Relaxed structures from a DFT study of HN(CH3)2 adsorbed on Al/Cu-terminated η2-CuAl(001) (axes b < c < a)

They can include metastable forms and reference structures, such as a clean host or a free molecule. Learned potentials proposed many of the starting structures, and made any amorphous part.

A slab (Al60C2Cu55H7N), relaxed in rev-vdW-DF2 with the first 80 atoms held:
125
Lattice="11.861 0 0 -5.7262 10.3872 0 0 0 27.5" pbc="T T F"
Al 3.222 1.439 6
Cu 5.719 1.651 6.026
Al -0.295 3.516 6
Cu 2.202 3.728 6.026
Al 8.048 5.594 6
Cu -1.315 5.806 6.026
Al 4.531 7.671 6
Cu 7.028 7.883 6.026
Al 1.013 9.749 6
Cu 3.511 9.961 6.026
Al 8.217 1.863 6.053
Al 4.699 3.94 6.053
Al 1.182 6.018 6.053
Al -2.335 8.095 6.053
Al 6.008 10.173 6.053
Cu 1.074 1.818 7.314
Cu 9.417 3.895 7.314
Cu 5.9 5.973 7.314
Cu 2.382 8.05 7.314
Cu -1.135 10.128 7.314
Cu 10.333 1.429 7.399
Cu 6.815 3.507 7.399
Cu 3.298 5.584 7.399
Cu -0.219 7.662 7.399
Cu -3.737 9.739 7.399
Al 5.745 1.694 8.638
Al 2.228 3.772 8.638
Al -1.29 5.849 8.638
Al 7.054 7.926 8.638
Al 3.536 10.004 8.638
Al 2.954 0.985 8.86
Al -0.563 3.063 8.86
Al 7.78 5.14 8.86
Al 4.263 7.217 8.86
Al 0.745 9.295 8.86
Al 0.163 0.276 9.083
Al 8.507 2.353 9.083
Al 4.989 4.431 9.083
Al 1.472 6.508 9.083
Al -2.046 8.586 9.083
Cu 7.436 0.541 10.321
Cu 3.919 2.618 10.321
Cu 0.401 4.696 10.321
Cu -3.116 6.773 10.321
Cu 5.227 8.851 10.321
Cu 4.834 0.152 10.406
Cu 1.317 2.229 10.406
Cu -2.201 4.307 10.406
Cu 6.143 6.384 10.406
Cu 2.625 8.462 10.406
Al 9.552 0.107 11.668
Cu 0.189 0.319 11.694
Al 2.686 0.531 11.72
Al 6.035 2.185 11.668
Cu 8.532 2.397 11.694
Al -0.832 2.608 11.72
Al 2.517 4.262 11.668
Cu 5.015 4.474 11.694
Al 7.512 4.686 11.72
Al -1 6.34 11.668
Cu 1.497 6.551 11.694
Al 3.995 6.763 11.72
Al -4.518 8.417 11.668
Cu -2.02 8.629 11.694
Al 0.477 8.841 11.72
Cu 7.404 0.486 12.982
Cu 3.886 2.564 12.982
Cu 0.369 4.641 12.982
Cu -3.148 6.718 12.982
Cu 5.195 8.796 12.982
Cu 4.802 0.097 13.067
Cu 1.284 2.175 13.067
Cu -2.233 4.252 13.067
Cu 6.111 6.33 13.067
Cu 2.593 8.407 13.067
Al 0.214 0.362 14.305
Al 8.557 2.44 14.305
Al 5.04 4.517 14.305
Al 1.523 6.595 14.305
Al -1.995 8.672 14.305
Al 5.784 1.761 14.54
Al 2.264 3.845 14.529
Al 7.1 7.995 14.528
Al 3.576 10.071 14.539
Al -1.263 5.893 14.569
Al -0.516 3.094 14.742
Al 7.785 5.197 14.743
Al 2.987 1.04 14.758
Al 4.295 7.272 14.757
Al 0.782 9.357 14.776
Cu 10.247 1.303 16.076
Cu 6.746 3.37 16.075
Cu 3.224 5.45 16.067
Cu -0.296 7.531 16.066
Cu -3.819 9.608 16.069
Cu 7.703 0.991 16.201
Cu 4.183 3.066 16.181
Cu 0.646 5.157 16.195
Cu -2.832 7.209 16.19
Cu 5.492 9.299 16.181
Al 0.589 1.01 17.116
Al 8.955 3.113 17.145
Al 5.426 5.157 17.116
Al 1.926 7.261 17.074
Al -1.602 9.35 17.067
Cu -0.47 3.237 17.24
Cu 7.886 5.306 17.244
Cu 3.047 1.16 17.266
Al 5.526 1.33 17.329
Al 1.994 3.399 17.292
Cu 4.371 7.383 17.265
Al 6.84 7.54 17.29
Cu 0.845 9.46 17.302
Al 3.324 9.634 17.327
Al -1.485 5.526 17.499
H -0.436 7.125 19.078
N -1.01 6.312 19.367
H -2.708 7.566 19.53
H 0.734 5.147 19.647
C -2.17 6.824 20.134
C -0.168 5.426 20.206
H -2.856 5.991 20.345
H -0.73 4.509 20.433
H 0.111 5.931 21.144
H -1.837 7.281 21.079

A slab (Al60C2Cu55H7N), relaxed in rev-vdW-DF2 with the first 80 atoms held:
125
Lattice="11.861 0 0 -5.7262 10.3872 0 0 0 27.5" pbc="T T F"
Al 3.222 1.439 6
Cu 5.719 1.651 6.026
Al -0.295 3.516 6
Cu 2.202 3.728 6.026
Al 8.048 5.594 6
Cu -1.315 5.806 6.026
Al 4.531 7.671 6
Cu 7.028 7.883 6.026
Al 1.013 9.749 6
Cu 3.511 9.961 6.026
Al 8.217 1.863 6.053
Al 4.699 3.94 6.053
Al 1.182 6.018 6.053
Al -2.335 8.095 6.053
Al 6.008 10.173 6.053
Cu 1.074 1.818 7.314
Cu 9.417 3.895 7.314
Cu 5.9 5.973 7.314
Cu 2.382 8.05 7.314
Cu -1.135 10.128 7.314
Cu 10.333 1.429 7.399
Cu 6.815 3.507 7.399
Cu 3.298 5.584 7.399
Cu -0.219 7.662 7.399
Cu -3.737 9.739 7.399
Al 5.745 1.694 8.638
Al 2.228 3.772 8.638
Al -1.29 5.849 8.638
Al 7.054 7.926 8.638
Al 3.536 10.004 8.638
Al 2.954 0.985 8.86
Al -0.563 3.063 8.86
Al 7.78 5.14 8.86
Al 4.263 7.217 8.86
Al 0.745 9.295 8.86
Al 0.163 0.276 9.083
Al 8.507 2.353 9.083
Al 4.989 4.431 9.083
Al 1.472 6.508 9.083
Al -2.046 8.586 9.083
Cu 7.436 0.541 10.321
Cu 3.919 2.618 10.321
Cu 0.401 4.696 10.321
Cu -3.116 6.773 10.321
Cu 5.227 8.851 10.321
Cu 4.834 0.152 10.406
Cu 1.317 2.229 10.406
Cu -2.201 4.307 10.406
Cu 6.143 6.384 10.406
Cu 2.625 8.462 10.406
Al 9.552 0.107 11.668
Cu 0.189 0.319 11.694
Al 2.686 0.531 11.72
Al 6.035 2.185 11.668
Cu 8.532 2.397 11.694
Al -0.832 2.608 11.72
Al 2.517 4.262 11.668
Cu 5.015 4.474 11.694
Al 7.512 4.686 11.72
Al -1 6.34 11.668
Cu 1.497 6.551 11.694
Al 3.995 6.763 11.72
Al -4.518 8.417 11.668
Cu -2.02 8.629 11.694
Al 0.477 8.841 11.72
Cu 7.404 0.486 12.982
Cu 3.886 2.564 12.982
Cu 0.369 4.641 12.982
Cu -3.148 6.718 12.982
Cu 5.195 8.796 12.982
Cu 4.802 0.097 13.067
Cu 1.284 2.175 13.067
Cu -2.233 4.252 13.067
Cu 6.111 6.33 13.067
Cu 2.593 8.407 13.067
Al 0.214 0.362 14.305
Al 8.557 2.44 14.305
Al 5.04 4.517 14.305
Al 1.523 6.595 14.305
Al -1.995 8.672 14.305
Al 5.781 1.756 14.538
Al 2.267 3.833 14.531
Al -1.242 5.924 14.527
Al 7.096 8.004 14.527
Al 3.571 10.068 14.531
Al 2.978 1.03 14.745
Al 0.773 9.338 14.745
Al -0.535 3.117 14.758
Al 7.815 5.199 14.777
Al 4.297 7.268 14.758
Cu 10.251 1.291 16.067
Cu 6.735 3.37 16.08
Cu 3.216 5.445 16.067
Cu -0.334 7.547 16.096
Cu -3.782 9.583 16.096
Cu 7.691 0.985 16.175
Cu 4.184 3.055 16.175
Cu 0.664 5.136 16.174
Cu -2.862 7.204 16.154
Cu 5.486 9.293 16.174
Al 0.601 0.995 17.088
Al 8.932 3.07 17.123
Al 5.411 5.15 17.123
Al 1.891 7.239 17.088
Cu 3.05 1.138 17.238
Cu 0.833 9.453 17.238
Al 5.486 1.256 17.288
Cu -0.463 3.212 17.263
Al 2.008 3.385 17.307
Cu 7.875 5.301 17.301
Al -1.518 5.444 17.28
Cu 4.345 7.377 17.263
Al 6.81 7.531 17.279
Al 3.304 9.625 17.307
Al -1.674 9.214 17.428
H -2.582 7.673 19.156
N -2.067 8.548 19.36
H -0.271 7.451 19.585
H -3.898 9.585 19.585
C -0.857 8.194 20.141
C -2.963 9.434 20.141
H 3.251 0.023 20.272
H -0.241 9.094 20.275
H -1.138 7.786 21.125
H -3.182 8.992 21.125

A slab (Al60C2Cu55H7N), relaxed in rev-vdW-DF2 with the first 80 atoms held:
125
Lattice="11.861 0 0 -5.7262 10.3872 0 0 0 27.5" pbc="T T F"
Al 3.222 1.439 6
Cu 5.719 1.651 6.026
Al -0.295 3.516 6
Cu 2.202 3.728 6.026
Al 8.048 5.594 6
Cu -1.315 5.806 6.026
Al 4.531 7.671 6
Cu 7.028 7.883 6.026
Al 1.013 9.749 6
Cu 3.511 9.961 6.026
Al 8.217 1.863 6.053
Al 4.699 3.94 6.053
Al 1.182 6.018 6.053
Al -2.335 8.095 6.053
Al 6.008 10.173 6.053
Cu 1.074 1.818 7.314
Cu 9.417 3.895 7.314
Cu 5.9 5.973 7.314
Cu 2.382 8.05 7.314
Cu -1.135 10.128 7.314
Cu 10.333 1.429 7.399
Cu 6.815 3.507 7.399
Cu 3.298 5.584 7.399
Cu -0.219 7.662 7.399
Cu -3.737 9.739 7.399
Al 5.745 1.694 8.638
Al 2.228 3.772 8.638
Al -1.29 5.849 8.638
Al 7.054 7.926 8.638
Al 3.536 10.004 8.638
Al 2.954 0.985 8.86
Al -0.563 3.063 8.86
Al 7.78 5.14 8.86
Al 4.263 7.217 8.86
Al 0.745 9.295 8.86
Al 0.163 0.276 9.083
Al 8.507 2.353 9.083
Al 4.989 4.431 9.083
Al 1.472 6.508 9.083
Al -2.046 8.586 9.083
Cu 7.436 0.541 10.321
Cu 3.919 2.618 10.321
Cu 0.401 4.696 10.321
Cu -3.116 6.773 10.321
Cu 5.227 8.851 10.321
Cu 4.834 0.152 10.406
Cu 1.317 2.229 10.406
Cu -2.201 4.307 10.406
Cu 6.143 6.384 10.406
Cu 2.625 8.462 10.406
Al 9.552 0.107 11.668
Cu 0.189 0.319 11.694
Al 2.686 0.531 11.72
Al 6.035 2.185 11.668
Cu 8.532 2.397 11.694
Al -0.832 2.608 11.72
Al 2.517 4.262 11.668
Cu 5.015 4.474 11.694
Al 7.512 4.686 11.72
Al -1 6.34 11.668
Cu 1.497 6.551 11.694
Al 3.995 6.763 11.72
Al -4.518 8.417 11.668
Cu -2.02 8.629 11.694
Al 0.477 8.841 11.72
Cu 7.404 0.486 12.982
Cu 3.886 2.564 12.982
Cu 0.369 4.641 12.982
Cu -3.148 6.718 12.982
Cu 5.195 8.796 12.982
Cu 4.802 0.097 13.067
Cu 1.284 2.175 13.067
Cu -2.233 4.252 13.067
Cu 6.111 6.33 13.067
Cu 2.593 8.407 13.067
Al 0.214 0.362 14.305
Al 8.557 2.44 14.305
Al 5.04 4.517 14.305
Al 1.523 6.595 14.305
Al -1.995 8.672 14.305
Al 5.782 1.768 14.529
Al -1.243 5.917 14.528
Al 7.093 7.993 14.539
Al 3.576 10.071 14.539
Al 2.254 3.816 14.569
Al 3.002 1.016 14.742
Al -0.559 3.119 14.742
Al 7.812 5.195 14.758
Al 4.3 7.279 14.776
Al 0.778 9.349 14.758
Cu 10.263 1.293 16.075
Cu 6.741 3.372 16.067
Cu 3.221 5.454 16.067
Cu -0.302 7.531 16.069
Cu -3.823 9.612 16.076
Cu 7.701 0.989 16.181
Cu 4.163 3.079 16.195
Cu 0.686 5.132 16.192
Cu -2.851 7.221 16.181
Cu 5.494 9.301 16.201
Al 0.611 1.036 17.145
Al 8.943 3.079 17.116
Al 5.443 5.183 17.074
Al 1.913 7.271 17.07
Al -1.62 9.319 17.116
Cu 3.048 1.159 17.241
Cu -0.457 3.228 17.243
Al 5.511 1.321 17.291
Cu 7.888 5.305 17.266
Al -1.504 5.463 17.29
Cu 4.361 7.383 17.303
Al 6.841 7.557 17.327
Cu 0.838 9.47 17.266
Al 3.316 9.639 17.328
Al 2.033 3.447 17.498
H 3.047 5.061 19.087
N 2.5 4.228 19.37
H 4.284 3.119 19.628
H 0.765 5.426 19.557
C 3.374 3.358 20.193
C 1.329 4.695 20.15
H 2.845 2.419 20.408
H 0.672 3.839 20.356
H 3.639 3.859 21.138
H 1.654 5.151 21.098

A slab (Al60C2Cu55H7N), relaxed in rev-vdW-DF2 with the first 80 atoms held:
125
Lattice="11.861 0 0 -5.7262 10.3872 0 0 0 27.5" pbc="T T F"
Al 3.222 1.439 6
Cu 5.719 1.651 6.026
Al -0.295 3.516 6
Cu 2.202 3.728 6.026
Al 8.048 5.594 6
Cu -1.315 5.806 6.026
Al 4.531 7.671 6
Cu 7.028 7.883 6.026
Al 1.013 9.749 6
Cu 3.511 9.961 6.026
Al 8.217 1.863 6.053
Al 4.699 3.94 6.053
Al 1.182 6.018 6.053
Al -2.335 8.095 6.053
Al 6.008 10.173 6.053
Cu 1.074 1.818 7.314
Cu 9.417 3.895 7.314
Cu 5.9 5.973 7.314
Cu 2.382 8.05 7.314
Cu -1.135 10.128 7.314
Cu 10.333 1.429 7.399
Cu 6.815 3.507 7.399
Cu 3.298 5.584 7.399
Cu -0.219 7.662 7.399
Cu -3.737 9.739 7.399
Al 5.745 1.694 8.638
Al 2.228 3.772 8.638
Al -1.29 5.849 8.638
Al 7.054 7.926 8.638
Al 3.536 10.004 8.638
Al 2.954 0.985 8.86
Al -0.563 3.063 8.86
Al 7.78 5.14 8.86
Al 4.263 7.217 8.86
Al 0.745 9.295 8.86
Al 0.163 0.276 9.083
Al 8.507 2.353 9.083
Al 4.989 4.431 9.083
Al 1.472 6.508 9.083
Al -2.046 8.586 9.083
Cu 7.436 0.541 10.321
Cu 3.919 2.618 10.321
Cu 0.401 4.696 10.321
Cu -3.116 6.773 10.321
Cu 5.227 8.851 10.321
Cu 4.834 0.152 10.406
Cu 1.317 2.229 10.406
Cu -2.201 4.307 10.406
Cu 6.143 6.384 10.406
Cu 2.625 8.462 10.406
Al 9.552 0.107 11.668
Cu 0.189 0.319 11.694
Al 2.686 0.531 11.72
Al 6.035 2.185 11.668
Cu 8.532 2.397 11.694
Al -0.832 2.608 11.72
Al 2.517 4.262 11.668
Cu 5.015 4.474 11.694
Al 7.512 4.686 11.72
Al -1 6.34 11.668
Cu 1.497 6.551 11.694
Al 3.995 6.763 11.72
Al -4.518 8.417 11.668
Cu -2.02 8.629 11.694
Al 0.477 8.841 11.72
Cu 7.404 0.486 12.982
Cu 3.886 2.564 12.982
Cu 0.369 4.641 12.982
Cu -3.148 6.718 12.982
Cu 5.195 8.796 12.982
Cu 4.802 0.097 13.067
Cu 1.284 2.175 13.067
Cu -2.233 4.252 13.067
Cu 6.111 6.33 13.067
Cu 2.593 8.407 13.067
Al 0.214 0.362 14.305
Al 8.557 2.44 14.305
Al 5.04 4.517 14.305
Al 1.523 6.595 14.305
Al -1.995 8.672 14.305
Al 5.782 1.768 14.529
Al -1.243 5.917 14.528
Al 7.093 7.994 14.539
Al 3.576 10.071 14.539
Al 2.254 3.816 14.57
Al 3.002 1.016 14.743
Al -0.559 3.119 14.742
Al 7.812 5.195 14.757
Al 4.299 7.28 14.776
Al 0.778 9.349 14.758
Cu 10.263 1.293 16.075
Cu 6.741 3.372 16.068
Cu 3.221 5.454 16.065
Cu -0.302 7.532 16.068
Cu -3.823 9.613 16.076
Cu 7.7 0.989 16.181
Cu 4.162 3.079 16.193
Cu 0.686 5.132 16.193
Cu -2.852 7.221 16.181
Cu 5.493 9.301 16.201
Al 0.611 1.036 17.145
Al 8.943 3.08 17.116
Al 5.443 5.186 17.07
Al 1.912 7.271 17.072
Al -1.621 9.319 17.116
Cu 3.047 1.159 17.244
Cu -0.457 3.229 17.242
Al 5.51 1.321 17.291
Cu 7.888 5.306 17.266
Al -1.504 5.464 17.291
Cu 4.36 7.383 17.303
Al 6.84 7.558 17.328
Cu 0.838 9.47 17.266
Al 3.316 9.64 17.328
Al 2.035 3.447 17.5
H 2.996 5.105 19.075
N 2.501 4.243 19.366
H 4.35 3.237 19.58
H 0.704 5.338 19.596
C 3.441 3.422 20.166
C 1.323 4.642 20.175
H 2.971 2.454 20.388
H 0.722 3.749 20.396
H 3.697 3.935 21.106
H 1.644 5.117 21.115

A slab (Al60C2Cu55H7N), relaxed in rev-vdW-DF2 with the first 80 atoms held:
125
Lattice="11.861 0 0 -5.7262 10.3872 0 0 0 27.5" pbc="T T F"
Al 3.222 1.439 6
Cu 5.719 1.651 6.026
Al -0.295 3.516 6
Cu 2.202 3.728 6.026
Al 8.048 5.594 6
Cu -1.315 5.806 6.026
Al 4.531 7.671 6
Cu 7.028 7.883 6.026
Al 1.013 9.749 6
Cu 3.511 9.961 6.026
Al 8.217 1.863 6.053
Al 4.699 3.94 6.053
Al 1.182 6.018 6.053
Al -2.335 8.095 6.053
Al 6.008 10.173 6.053
Cu 1.074 1.818 7.314
Cu 9.417 3.895 7.314
Cu 5.9 5.973 7.314
Cu 2.382 8.05 7.314
Cu -1.135 10.128 7.314
Cu 10.333 1.429 7.399
Cu 6.815 3.507 7.399
Cu 3.298 5.584 7.399
Cu -0.219 7.662 7.399
Cu -3.737 9.739 7.399
Al 5.745 1.694 8.638
Al 2.228 3.772 8.638
Al -1.29 5.849 8.638
Al 7.054 7.926 8.638
Al 3.536 10.004 8.638
Al 2.954 0.985 8.86
Al -0.563 3.063 8.86
Al 7.78 5.14 8.86
Al 4.263 7.217 8.86
Al 0.745 9.295 8.86
Al 0.163 0.276 9.083
Al 8.507 2.353 9.083
Al 4.989 4.431 9.083
Al 1.472 6.508 9.083
Al -2.046 8.586 9.083
Cu 7.436 0.541 10.321
Cu 3.919 2.618 10.321
Cu 0.401 4.696 10.321
Cu -3.116 6.773 10.321
Cu 5.227 8.851 10.321
Cu 4.834 0.152 10.406
Cu 1.317 2.229 10.406
Cu -2.201 4.307 10.406
Cu 6.143 6.384 10.406
Cu 2.625 8.462 10.406
Al 9.552 0.107 11.668
Cu 0.189 0.319 11.694
Al 2.686 0.531 11.72
Al 6.035 2.185 11.668
Cu 8.532 2.397 11.694
Al -0.832 2.608 11.72
Al 2.517 4.262 11.668
Cu 5.015 4.474 11.694
Al 7.512 4.686 11.72
Al -1 6.34 11.668
Cu 1.497 6.551 11.694
Al 3.995 6.763 11.72
Al -4.518 8.417 11.668
Cu -2.02 8.629 11.694
Al 0.477 8.841 11.72
Cu 7.404 0.486 12.982
Cu 3.886 2.564 12.982
Cu 0.369 4.641 12.982
Cu -3.148 6.718 12.982
Cu 5.195 8.796 12.982
Cu 4.802 0.097 13.067
Cu 1.284 2.175 13.067
Cu -2.233 4.252 13.067
Cu 6.111 6.33 13.067
Cu 2.593 8.407 13.067
Al 0.214 0.362 14.305
Al 8.557 2.44 14.305
Al 5.04 4.517 14.305
Al 1.523 6.595 14.305
Al -1.995 8.672 14.305
Al 5.784 1.761 14.539
Al 2.264 3.845 14.529
Al 7.1 7.995 14.528
Al 3.576 10.071 14.539
Al -1.264 5.893 14.57
Al -0.516 3.094 14.742
Al 7.784 5.197 14.742
Al 2.987 1.04 14.757
Al 4.295 7.272 14.757
Al 0.782 9.357 14.775
Cu 10.247 1.303 16.076
Cu 6.746 3.371 16.076
Cu 3.224 5.45 16.068
Cu -0.296 7.532 16.065
Cu -3.819 9.609 16.068
Cu 7.702 0.992 16.201
Cu 4.183 3.067 16.181
Cu 0.645 5.156 16.193
Cu -2.832 7.209 16.192
Cu 5.492 9.299 16.181
Al 0.588 1.01 17.116
Al 8.955 3.113 17.145
Al 5.426 5.157 17.116
Al 1.926 7.263 17.071
Al -1.604 9.349 17.069
Cu -0.47 3.237 17.243
Cu 7.887 5.306 17.243
Cu 3.046 1.16 17.266
Al 5.525 1.33 17.328
Al 1.993 3.399 17.291
Cu 4.371 7.383 17.266
Al 6.84 7.541 17.29
Cu 0.843 9.461 17.303
Al 3.323 9.635 17.328
Al -1.483 5.525 17.5
H -0.497 7.171 19.07
N -1.013 6.322 19.364
H 0.812 5.277 19.597
H -2.786 7.459 19.574
C -0.097 5.486 20.175
C -2.186 6.753 20.162
H -0.589 4.53 20.4
H -2.808 5.876 20.386
H 0.165 5.999 21.114
H -1.86 7.228 21.101
